formula  symmetry  case  theory  remark  result
nitrogen dangling bond with three Ga neighbours plus an added F atom, near the interface of an Al2SiO5 on GaN(0001) stack  -  1.2 Å into the GaN from interface 2, the N face, (000-1), of GaN against Al2SiO5  r²SCAN  one site in one model; the site was built around H, so may be tight; a lower structure may be missing; not checked against measurements  binding energy of F relative to a free F atom (positive if bound), charge state 0 before and after binding 2.74 eV
chd(ads) → cyclo[CH2CHCHCHCHCH](ads) + H(ads) on F-precovered Ru(0001) (11.8 F per nm²)  -  1.02 nm² cell, chd: 1,3-cyclohexadiene  rev-vdW-DF2  this method missed its lab check on clean surfaces' barriers; includes a transfer of charge that depends on the cell, and is probably overstated; the barrier may be too low, as DFT didn't follow the whole path  energy barrier for the surface reaction from the adsorbed initial state 0.69 eV
O vacancy with added S near the interface of amorphous Al2O3 on β-Ga2O3(-201)  -  1.1 Å into the β-Ga2O3 from interface 1  HISS  one site in one model; a metastable level in HSE06; the same calculation in HSE06 missed its lab check  (+2/+1) charge transition level above the VBM of β-Ga2O3 2.68 eV; (+1/0) charge transition level above the VBM of β-Ga2O3 2.24 eV
amorphous multicomponent oxide with In, Ga and Zn cations in a mole ratio of 2:3:1  -  O atom (bonded to 1 In, 1 Ga and 1 Zn; 2.01 Å from the defect) at an O vacancy (charge +2; the missing O was bonded to 3 In; nearest metals In at 2.2 Å, In at 2.4 Å, In at 2.7 Å, Ga at 2.8 Å and Zn at 3.3 Å)  LAK on r²SCAN geometries  such values missed their lab check; a learned potential made the glass; the sign means little, as η is near 1  electric quadrupole coupling constant C_Q of the O-17 nucleus 3.18 MHz
hexagonal Co  P6_3/mmc, #194  in hydrostatic tension  r²SCAN  past the first instability in PBEsol  hydrostatic tensile stress at a mean linear strain of 8% 30.0 GPa; hydrostatic tensile stress at a mean linear strain of 10% 30.8 GPa; hydrostatic tensile stress at a mean linear strain of 12% 30.4 GPa; hydrostatic tensile stress at a mean linear strain of 14% 30.6 GPa; hydrostatic tensile stress at a mean linear strain of 16% 30.3 GPa; hydrostatic tensile stress at a mean linear strain of 18% 29.6 GPa
MFM capacitor at V = 0 (film: Pca21 Hf0.5Zr0.5O2 (001), both electrodes: TiN (111) with Ti termination)  -  8 cation planes thick, ordered alloy, rock-salt TiN strained to fit the film, single domain, polarization counted from cubic fluorite, with Sn in place of all the outermost cations at its top interface, polarized away from the top interface  RPBE on r²SCAN+rVV10 geometries  not checked against measurements; an interface reacted; the film became distorted at an interface; the reference film became distorted at an interface  change in the top electron barrier on going from the stoichiometric to the off-stoichiometric interface 1.57 eV
Si:Be (Fd-3m, [Be] = 7.7×10²⁰ cm⁻³, 1.56% of Si sites)  -  periodic array of neutral dopants, at the undoped r2SCAN lattice, no spin-orbit coupling  LAK on r²SCAN geometries  not checked against measurements  Fermi level position below the valence band maximum 0.337 eV; depth of the Fermi level below the CBM 1.350 eV
gas-phase abstraction Ir(EtCp)(CO)2 + Cl → Ir(cyclo[C(CH2CH2)CHCHCHCH])(CO)2 + HCl  -  -  PW6B95-D3(BJ)//ωB97X-D3(BJ)  the same calculation in ωB97M-V missed its lab check on activation energies; the saddle lies below the separated products  Δ‡H at 298 K (doublet PES, referenced to separated reactants) -24.2 kJ mol⁻¹
intermediate local minimum on the potential energy surface of the gas-phase protolysis Ta(NH2)Br4 + NH3 → Ta(NH2)2Br3 + HBr  -  singlet, whose only reacting bonds are the old H-N and the new Ta-N  ωB97X-D3(BJ)  -  d(H–Br) for the bond formed by the reaction 2.13 Å; Mayer bond order of the H–Br bond formed in the reaction 0.28
orthorhombic Si2Zr  Cmcm, #63  vacancy-mediated migration of cadmium, on Si's site, paired with a vacancy of Si, axes c < a < b  r²SCAN  this method missed its lab check  activation energy for diffusion with a frozen-in vacancy concentration 1.42 eV
amorphous InZnO_x (In/Zn = 2/1)  -  O atom (bonded to 3 In; 3.27 Å from the defect) at interstitial H (charge -1; as a hydroxyl; nearest metals Zn at 2.4 Å, In at 2.5 Å, Zn at 2.6 Å, In at 2.8 Å and In at 3.1 Å)  r²SCAN  not checked against measurements; a learned potential made the glass; metals trap two of the electrons, and in HSE06 such forms are almost never as stable as charge +1; includes a lasting rearrangement of the glass; without the cell's charged background, about 0.2 eV higher per unit of positive charge; with the core hole its sign may differ  O 1s binding energy shift in the initial-state approximation, relative to the O mean in the pristine film 0.12 eV; initial-state O 1s core-level binding energy shift relative to the same atom in the defect-free structure -0.31 eV
Cl impurity at the Ru(0001)/Ti(0001) CSL interface  -  substituting for Ru 0.3 Å from the interface plane, one solute atom per 1.01 nm², matched at 16:13 surface cells, rotated by 13.9°, Ti strained by 2.2% and 2.2%  r²SCAN  not checked against measurements; an idealized interface, with no sites tried inside the Ti; a lower structure may exist; a lower, rearranged form isn't counted; the solute relaxes over 1 Å off that site  segregation energy from substitutional solution in bulk ruthenium (negative when the solute is bound) -1.85 eV
Be-doped polar orthorhombic Hf0.5Zr0.5O2 (Pca2₁) with Be on 3.12% of cation sites and charge-compensating vacancies on 1.56% of O sites  -  clamped to the polar phase's (001) plane at -2% biaxial strain, in its own lowest orientation, one quasi-random Zr16Hf15BeO63 cell  r²SCAN  not checked against measurements  ΔE relative to the polar Pca2_1 film -23.9 meV per formula unit
the aqueous oxidation of the Ge-Si bond of Ge(OH)-Si at a corner of a ten-atom cage cut from silicon and capped with H, as on a (111) face, with Si elsewhere (a cluster model of SiGe) by HO2⁻  -  3 further explicit waters, etchant at 1 mol/L, multistep oxidation  ωB97M-V/C-PCM//B3LYP-D4  this method missed its lab check; ωB97M-V's barriers for Ge and SiGe are far above those from measured etch rates  Gibbs energy of activation at 25 °C taken as the largest increase from the reactants or any preceding minimum 28.5 kJ mol⁻¹; per-bond log10 TST rate (rate in s⁻¹) for 1 M etchant at T = 25 °C 7.8
oxygen vacancy (V_O) in amorphous indium lanthanum oxide with In:La = 5:1  -  Fermi level at the conduction band minimum, against ½O2  r²SCAN  a learned potential made the glass; not checked against measurements; some of its traps are shallow in r2SCAN, and may ionise in a larger cell; at some sites another trap is over 1 eV lower  site-to-site standard deviation of the formation energy in charge state 0 0.81 eV
rhombohedral AlLaO3  R-3c, #167  vanadium on the aluminum site, in its lowest form at each charge  HSE  rough, as the host's stress is far from linear; the supercell may bias an open shell's anisotropy; it may have changed its form; not checked against measurements  (+2/+1) charge transition level above the VBM at -2% biaxial strain in the (001) plane 1.628 eV
amorphous multicomponent oxide with In, Ga and Zn cations in a mole ratio of 2:1:3  -  In atom (bonded to 6 O; 3.20 Å from the defect) at interstitial H (charge +1; as a hydroxyl; nearest metals In at 2.5 Å, In at 2.6 Å, Ga at 2.6 Å, Zn at 2.7 Å and In at 2.7 Å)  HSE06 on r²SCAN geometries  such values missed their lab check, which had only other elements; a learned potential made the glass  ¹¹⁵In C_Q -358 MHz
ordered Hf0.5Zr0.5O2  Pc, #7  iron on the hafnium site, net spin 6 μB at charge 0 and 5 μB at charge -1  HSE  the same atoms are lower as another defect; the spin is unsure  generalized coordinate change ΔQ, charge states 0/-1 2.97 amu^½ Å; maximum ionic displacement between the 0 and -1 charge states 0.21 Å
Bi diffusing along the Rh(111)/TiN(111) CSL interface (Ti termination)  -  matched at 16:13 surface cells, rotated by 13.9°, TiN strained by -0.4% and -0.4%  GGA-PBEsol  the same calculation in r2SCAN missed its lab check; an idealized interface  diffusion activation energy along [-101], including any defect formation 3.28 eV; diffusion activation energy along [1-21], including any defect formation 3.28 eV; activation energy in the easiest direction minus the bulk value -0.23 eV; activation energy in the easiest direction minus the bulk value, plus the segregation energy -0.66 eV
H/Si(100)-(2×1) at 1 ML coverage (one H on each dimerized Si)  -  band of the symmetric C-H stretch of CH2 bonded to two C (one mode per cell) at the reacting site after the step Si-H* + Ru(EtCp)(dmpd) → Si-Ru(EtCp)* + Hdmpd (dmpd = 2,4-dimethylpentadienyl), 1.2 nm² cell  r²SCAN+rVV10  not checked against measurements; the product may have lower forms  infrared band strength per cell for out-of-plane polarisation 15 km/mol
adsorbate-free m-HfO2(-111)  -  ligand transfer O* + TaF5 → O-TaF4* + F*, which hands F to a top Hf atom (originally bonded to 6 O), 1.31 nm² cell  r²SCAN+rVV10  not checked against measurements; a higher saddle may lie on the way  energy barrier from the adsorbed state 0.58 eV; TS energy relative to separated reactants -3.00 eV; Eb,rev 0.45 eV
bilayer of PtSSe (Se-Pt-S from the bottom) on PtSSe (S-Pt-Se from the bottom) midway between AbC AcB and AbC BaC stacking  -  sites lettered from the bottom, anions in capitals  rev-vdW-DF2  not checked against measurements; sensitive to the choice of valence shells  ΔE vs. AbC AcB stacking 24.67 meV per unit cell; interlayer distance between facing atomic planes 3.094 Å
amorphous multicomponent oxide with In, Ga and Zn cations in a mole ratio of 3:2:1  -  In atom (neighbours O at 2.11, 2.16, 2.17, 2.23, 2.39 and 2.41 Å; nearest metal Ga at 3.06 Å; 3.08 Å from the defect) at interstitial H (charge +1; as a hydroxyl; nearest metals Ga at 2.5 Å, In at 2.6 Å, In at 2.8 Å, In at 3.1 Å and In at 3.3 Å)  HSE06 on r²SCAN geometries  such values missed their lab check, which had only other elements; a learned potential made the glass  ¹¹⁵In C_Q 313 MHz; electric field gradient asymmetry parameter 0.55
the gas-phase ligand exchange AlF3 + BBr3 → AlBrF2 + BBr2F  -  -  transition-state theory with Eckart tunneling on PW6B95-D3(BJ)//ωB97X-D3(BJ)  not checked against measurements; in ωB97M-V at 300 °C it's limited by collisions, so only an upper bound; overstated, as the saddle lies below the reactants  log₁₀ of the rate coefficient in cm³ molecule⁻¹ s⁻¹ at 100 °C in the high-pressure limit -9.6; log₁₀ of the rate coefficient in cm³ molecule⁻¹ s⁻¹ at 200 °C in the high-pressure limit -9.5; log₁₀ of the rate coefficient in cm³ molecule⁻¹ s⁻¹ at 300 °C in the high-pressure limit -9.5; log₁₀ of the rate coefficient in cm³ molecule⁻¹ s⁻¹ at 400 °C in the high-pressure limit -9.5
tetragonal Al3Os2  I4/mmm, #139  free-standing (101) slab, 0.36 nm thick,, 6 atomic layers, both faces Al-terminated and cut 0.59 Å above the next Al layer  RPBE on rescaled r²SCAN geometries  -  g(EF), electronic density of states per atom at the Fermi level 0.470 states/(eV atom)
cubic O3Y2  -  defect pair of germanium on the yttrium site and a hydrogen interstitial defect, in its lowest form at each charge  r²SCAN  not checked against measurements  V_rel (q = 0) 7.0 Å³; biaxial strain coefficient of the defect formation energy ((001) plane, tensile positive), lowest value over all orientations, charge state 0 -92 meV/%; maximum dE_f/dε over defect orientations for biaxial tensile strain in the (001) plane, charge state 0 -16 meV/%; strain derivative of the defect formation energy for uniaxial stress along [110] (tensile strain positive), charge state 0, minimum over defect orientations -41 meV/%; highest slope of formation energy vs. tensile strain among defect orientations, uniaxial stress along [110], charge 0 9 meV/%
SiHCl3 adsorbed on Si-terminated NbSi2(10-12) precovered with 3.9 N(CH3)2 per nm²  -  1.53 nm² cell  rev-vdW-DF2  this method missed its lab check on clean surfaces  adsorption energy ΔE_ads (exothermic negative) -0.40 eV
cubic Sc2O3  Ia-3  Zr on Sc's site next to interstitial H, in its lowest form at each charge  r²SCAN  not checked against measurements  V_rel (q = 0) 4.2 Å³; biaxial strain coefficient of the defect formation energy ((001) plane, tensile positive), lowest value over all orientations, charge state 0 -58 meV/%; maximum dE_f/dε over defect orientations for biaxial tensile strain in the (001) plane, charge state 0 -47 meV/%; strain derivative of the defect formation energy for uniaxial stress along [110] (tensile strain positive), charge state 0, minimum over defect orientations -39 meV/%; highest slope of formation energy vs. tensile strain among defect orientations, uniaxial stress along [110], charge 0 -5 meV/%
Si2N2O  Cmc21  N on O's site next to interstitial H, in its lowest form at each charge  DD-r²SCAN  not checked against measurements  V_rel (q = 0) 0.6 Å³; biaxial strain coefficient of the formation energy, (001) plane, tensile strain positive, charge state q = 0 -36 meV/%; formation energy change per unit tensile strain under [100] uniaxial stress, defect charge 0 -41 meV/%
amorphous multicomponent oxide with In, Ga and Zn cations in a mole ratio of 1:1:4  -  O atom (bonded to 1 Ga and 3 Zn; 3.65 Å from the defect) at interstitial H (charge +1; as a hydroxyl; nearest metals Zn at 2.3 Å, Ga at 2.4 Å, Zn at 2.5 Å, Ga at 2.6 Å and Zn at 3.1 Å)  r²SCAN  such values missed their lab check; a learned potential made the glass; includes a lasting rearrangement of the glass  electric quadrupole coupling constant C_Q of the O-17 nucleus -2.13 MHz; electric field gradient asymmetry parameter 0.62
otherwise H-saturated 3C-SiC(001)-2×1 slab  -  reaction CH3* → CH2* + H* (decomposition of an adsorbed fragment; the group's H moves to a surface Si atom that is bonded to its site) at the two atoms of one dimer (Si-CH3 and bare Si), 1.52 nm² cell  r²SCAN+rVV10  -  interatomic distance of the newly created H-Si bond in the reaction product 1.49 Å
trigonal NNb2  P-31m, #162  vacancy-mediated migration of lithium, on Nb's site, paired with a vacancy of Nb  r²SCAN  not checked against measurements  Eb(solute–vacancy), with Eb > 0 for attraction 0.31 eV